Task: estimate the vdW-DF3-opt1 result for W3Se3S2Te [Cm].
Answer: theoretical VBM–CBM gap 0.80 eV